Crystal & Case & Method & Remark & Result \\
\hline
Ru(10$\bar{1}$0) slab with a single Cl-for-Ru substitution at 4.6 Å depth & - & RPBE on rescaled rev-vdW-DF2 geometries & the same calculation in rev-vdW-DF2 missed its lab check on pure metals & substitution energy (Cl taken from gaseous HCl minus ½ H2, Ru returned to solid Ru) 4.91 eV \\
Pd(100) slab with a single Mo-for-Pd substitution at 3.9 Å depth & - & rev-vdW-DF2 & this method missed its lab check on pure metals & substitution energy (Mo taken from solid Mo, Pd returned to solid Pd) -1.31 eV \\
Cl in place of one N atom in the top plane of the TiN(100) surface & Cl does not stay on-site when relaxed & BEEF-vdW on rescaled rev-vdW-DF2 geometries & the same calculation in rev-vdW-DF2 missed its lab check on pure metals; run without spin, though it may be magnetic & substitution energy (Cl taken from gaseous HCl minus ½ H2, N returned to gaseous NH3 minus 3/2 H2) -0.29 eV; segregation energy (from the like site 4.3 Å deep, negative if this site is favored) -4.65 eV \\
Ta in place of one Ir atom 4.4 Å below the Ir(111) surface & - & BEEF-vdW on rescaled rev-vdW-DF2 geometries & the same calculation in rev-vdW-DF2 missed its lab check on pure metals & substitution energy (Ta taken from solid Ta, Ir returned to solid Ir) -2.22 eV \\
Co/Si-terminated CoSi(100) with one Si atom 4.4 Å below the surface replaced by F & - & rev-vdW-DF2 & this method missed its lab check on pure metals; the clean slab may be magnetic & substitution energy (F taken from gaseous HF minus ½ H2, Si returned to solid Si) 4.37 eV \\
substitutional As on one Si site 1.9 Å below the Si-terminated PtSi(011) surface & axis convention b < a < c & rev-vdW-DF2 & this method missed its lab check on pure metals; metastable, as the impurity lies lower away from the site & substitution energy (As taken from gaseous AsH3 minus 3/2 H2, Si returned to solid Si) 0.22 eV; segregation energy (from the like site 5.1 Å deep, negative if this site is favored) -0.11 eV \\
S in place of one Mo atom 1.5 Å below the Si-terminated Mo3Si(110) surface & S relaxes off the site & BEEF-vdW on rescaled rev-vdW-DF2 geometries & the same calculation in rev-vdW-DF2 missed its lab check on pure metals & substitution energy (S taken from gaseous H2S minus H2, Mo returned to solid Mo) 0.66 eV; segregation energy (from the like site 4.1 Å deep, negative if this site is favored) -1.24 eV \\
substitutional Ti on one Si site 0.6 Å below the Si-terminated C54-TiSi$_2$(111) surface & a < b < c setting & RPBE on rescaled rev-vdW-DF2 geometries & the same calculation in rev-vdW-DF2 missed its lab check on pure metals; the clean surface is partly reconstructed & substitution energy (Ti taken from solid Ti, Si returned to solid Si) 1.30 eV; segregation energy (from the like site 4.4 Å deep, negative if this site is favored) 0.51 eV \\
Al in place of one Si atom 2.7 Å below the Si-terminated hexagonal MoSi2(10-11) surface & - & r2SCAN+rVV10 on rescaled rev-vdW-DF2 geometries & the same calculation in rev-vdW-DF2 missed its lab check on pure metals & substitution energy (Al taken from solid Al, Si returned to solid Si) 0.03 eV; segregation energy (from the like site 4.5 Å deep, negative if this site is favored) -0.02 eV \\
P in place of one Rh atom in the top plane of the stepped Rh(211) surface & - & rev-vdW-DF2 & this method missed its lab check on pure metals & substitution energy (P taken from gaseous PH3 minus 3/2 H2, Rh returned to solid Rh) -2.63 eV; segregation energy (from the like site 4.5 Å deep, negative if this site is favored) -2.26 eV \\
B in place of one Ni atom 2.1 Å below the Al/Ni-terminated NiAl(110) surface & B relaxes off the site & BEEF-vdW on rescaled rev-vdW-DF2 geometries & the same calculation in rev-vdW-DF2 missed its lab check on pure metals & substitution energy (B taken from gaseous BH3 minus 3/2 H2, Ni returned to ferromagnetic solid Ni) 1.62 eV; segregation energy (from the like site 4.2 Å deep, negative if this site is favored) -0.30 eV \\
Ni/Si-terminated NiSi(111) with one Si atom 4.9 Å below the surface replaced by Sn & axis convention b < a < c & r2SCAN+rVV10 on rescaled rev-vdW-DF2 geometries & the same calculation in rev-vdW-DF2 missed its lab check on pure metals & substitution energy (Sn taken from solid α-Sn, Si returned to solid Si) 1.30 eV \\
substitutional N on one Si site 0.4 Å below the Si-terminated ZrSi$_2$(021) surface & axes c < a < b, N relaxes off the site & rev-vdW-DF2 & this method missed its lab check on pure metals & substitution energy (N taken from gaseous NH3 minus 3/2 H2, Si returned to solid Si) 0.50 eV; segregation energy (from the like site 5.3 Å deep, negative if this site is favored) -2.43 eV \\
In substituted at the Ta position in non-crystalline TaN & average over sites & r²SCAN & not checked against measurements; a learned potential made the glass & substitution energy (against bulk In and bulk Ta) 3.28 eV \\
substitutional tantalum impurity on a host site 2.3 Å below the stepped (321) face of molybdenum & - & BEEF-vdW on rescaled rev-vdW-DF2 geometries & the same calculation in rev-vdW-DF2 missed its lab check on pure metals & substitution energy (Ta taken from solid Ta, Mo returned to solid Mo) -0.52 eV; segregation energy (from the like site 4.0 Å deep, negative if this site is favored) -0.02 eV \\
Ga in place of one Si atom 2.6 Å below the Si-terminated MnP-type RhSi(011) surface & axes b < a < c & r2SCAN+rVV10 on rescaled rev-vdW-DF2 geometries & the same calculation in rev-vdW-DF2 missed its lab check on pure metals & substitution energy (Ga taken from gaseous GaH3 minus 3/2 H2, Si returned to solid Si) -0.84 eV; segregation energy (from the like site 4.2 Å deep, negative if this site is favored) 0.00 eV \\
O in place of one Nb atom 0.7 Å below the Si-terminated NbSi2(10-12) surface & O relaxes off the site & RPBE on rescaled rev-vdW-DF2 geometries & the same calculation in rev-vdW-DF2 missed its lab check on pure metals; a host atom moved far off its site; metastable, as the impurity lies lower away from the site & substitution energy (O taken from gaseous H2O minus H2, Nb returned to solid Nb) 2.18 eV; segregation energy (from the like site 4.1 Å deep, negative if this site is favored) -2.32 eV \\
W(110) slab with a single Al-for-W substitution at 2.2 Å depth & - & RPBE on rescaled rev-vdW-DF2 geometries & the same calculation in rev-vdW-DF2 missed its lab check on pure metals & substitution energy (Al taken from solid Al, W returned to solid W) 0.21 eV; segregation energy (from the like site 4.4 Å deep, negative if this site is favored) 0.14 eV \\
carbon incorporated substitutionally at one lattice site 4.0 Å into ferromagnetic nickel from its (111) surface & C does not stay on-site when relaxed & r2SCAN+rVV10 on rescaled rev-vdW-DF2 geometries & the same calculation in rev-vdW-DF2 missed its lab check on pure metals & substitution energy (C taken from gaseous CH4 minus 2 H2, Ni returned to ferromagnetic solid Ni) 3.63 eV \\
Cu(100) slab with a single N-for-Cu substitution at 5.4 Å depth & N does not stay on-site when relaxed & r2SCAN+rVV10 on rescaled rev-vdW-DF2 geometries & the same calculation in rev-vdW-DF2 missed its lab check on pure metals & substitution energy (N taken from gaseous NH3 minus 3/2 H2, Cu returned to solid Cu) 3.71 eV \\
Ti in place of one Si atom in the top plane of the Si-terminated IrSi(011) surface & axes b < a < c & RPBE on rescaled rev-vdW-DF2 geometries & the same calculation in rev-vdW-DF2 missed its lab check on pure metals & substitution energy (Ti taken from solid Ti, Si returned to solid Si) 0.29 eV \\
F in place of one Sc atom 4.9 Å below the Al/Sc-terminated Al3Sc(111) surface & F relaxes off the site & BEEF-vdW on rescaled rev-vdW-DF2 geometries & the same calculation in rev-vdW-DF2 missed its lab check on pure metals & substitution energy (F taken from gaseous HF minus ½ H2, Sc returned to solid Sc) 2.48 eV \\
Mo replacing one Ni atom at a depth of 4.4 Å in Ni-terminated δ-Ni$_2$Si(100) & axis convention b < a < c & BEEF-vdW on rescaled rev-vdW-DF2 geometries & the same calculation in rev-vdW-DF2 missed its lab check on pure metals; the clean slab may be magnetic & substitution energy (Mo taken from solid Mo, Ni returned to ferromagnetic solid Ni) 0.98 eV \\
N in place of one Si atom 4.6 Å below the Si-terminated NiSi2(111) surface & N relaxes off the site & RPBE on rescaled rev-vdW-DF2 geometries & the same calculation in rev-vdW-DF2 missed its lab check on pure metals & substitution energy (N taken from gaseous NH3 minus 3/2 H2, Si returned to solid Si) 3.29 eV \\